| Compound | System | Method | Remark | Result |
|---|---|---|---|---|
| diamond (Fd-3m) with 3.12% of the C atoms replaced by As (5.5×10²¹ cm⁻³) | periodic array of neutral dopants, at the undoped r2SCAN lattice, no spin-orbit coupling | r2SCAN | not checked against measurements | Fermi level position above the conduction band edge of the undoped host in the rigid-band approximation (RBA) at the same electron count 0.642 eV; D(E_F) for rigid bands of the pure host at matched electron density 1.5e+22 per eV per cm³ |
| Se-doped AlAs (F-43m, 6.8×10²⁰ cm⁻³, 3.12% of As sites substituted) | periodic array of neutral dopants, at the undoped r2SCAN lattice, no spin-orbit coupling | HSE06 on r2SCAN geometries | not checked against measurements | E_F − E_C (undoped host with the same number of electrons in jellium) 0.344 eV |
| Pmc2₁ MgZnO2 with an Si-for-Zn substitution level of 3.12% (6.6×10²⁰ cm⁻³) | ordered alloy, periodic array of neutral dopants, at the undoped r2SCAN lattice, no spin-orbit coupling | TASK on r2SCAN geometries | not checked against measurements | height of the Fermi level above the conduction band bottom 1.036 eV |
| rutile GeO2 (P42/mnm) with Sb on 4.17% of the Ge sites (1.5×10²¹ cm⁻³) | periodic array of neutral dopants, at the undoped r2SCAN lattice, no spin-orbit coupling | r2SCAN | not checked against measurements | Fermi level position above the conduction band edge of the undoped host in the rigid-band approximation (RBA) at the same electron count 1.286 eV; D(E_F) for rigid bands of the pure host at matched electron density 2.3e+21 per eV per cm³ |
| Si-doped InSb (F-43m, 4.5×10²⁰ cm⁻³, 3.12% of In sites substituted) | periodic array of neutral dopants, at the undoped r2SCAN+rVV10 lattice, no spin-orbit coupling | LAK on r2SCAN geometries | not checked against measurements; the Fermi level is uncertain; the sampled k-points may miss some valleys | height of the Fermi level above the conduction band bottom 0.935 eV |
| Zn2SnO4 (P4122) doped with 1.5×10^21 cm^-3 Sb on Zn sites (6.25% substitution) | periodic array of neutral dopants, site beside 4 O, at the undoped r2SCAN lattice, site symmetry 2, no spin-orbit coupling | r2SCAN | not checked against measurements | Fermi level position above the conduction band edge of the undoped host in the rigid-band approximation (RBA) at the same electron count 1.380 eV; D(E_F) for rigid bands of the pure host at matched electron density 2.2e+21 per eV per cm³ |
| InSb (F-43m) with S on 1.56% of the Sb sites (2.3×10²⁰ cm⁻³) | periodic array of neutral dopants, at the undoped r2SCAN+rVV10 lattice, no spin-orbit coupling | TASK on r2SCAN geometries | not checked against measurements | Fermi level position above the conduction band edge of the undoped host in the rigid-band approximation (RBA) at the same electron count 0.899 eV; D(E_F) for rigid bands of the pure host at matched electron density 1.9e+21 per eV per cm³ |
| bromine-doped 2H-MoSe2 (P63/mmc) at a doping level of 6.7×10²⁰ atoms/cm³ (2.08% Se-site substitution) | bulk layered crystal, periodic array of neutral dopants, at the undoped r2SCAN+rVV10 lattice, no spin-orbit coupling | LAK on r2SCAN+rVV10 geometries | not checked against measurements; the sampled k-points may miss some valleys | E_F − E_C (undoped host with the same number of electrons in jellium) 0.131 eV |
| Si-doped InSb (F-43m, 9.0×10²⁰ cm⁻³, 6.25% of In sites substituted) | periodic array of neutral dopants, at the undoped r2SCAN+rVV10 lattice, no spin-orbit coupling | TASK on r2SCAN geometries | not checked against measurements | Fermi level position above the conduction band edge of the undoped host in the rigid-band approximation (RBA) at the same electron count 1.122 eV; D(E_F) for rigid bands of the pure host at matched electron density 4.5e+21 per eV per cm³ |
| Sn-doped AlP (F-43m, 7.6×10²⁰ cm⁻³, 3.12% of Al sites substituted) | periodic array of neutral dopants, at the undoped r2SCAN lattice, no spin-orbit coupling | HSE06 on r2SCAN geometries | not checked against measurements | E_F − E_C (undoped host with the same number of electrons in jellium) 0.369 eV |
| Ge-doped cubic BN (F-43m) with 6.25% of the B sites substituted (5.3×10²¹ cm⁻³) | periodic array of neutral dopants, at the undoped r2SCAN lattice, no spin-orbit coupling | TASK on r2SCAN geometries | not checked against measurements | E_F − E_C (undoped host with the same number of electrons in jellium) 1.211 eV |
| MgZnO2 (Pmc21) with Nb on 6.25% of the Zn sites (1.3×10²¹ cm⁻³) | ordered alloy, periodic array of neutral dopants, at the undoped r2SCAN lattice, no spin-orbit coupling | HSE06 on r2SCAN geometries | not checked against measurements | E_F − E_C (undoped host with the same number of electrons in jellium) 1.144 eV |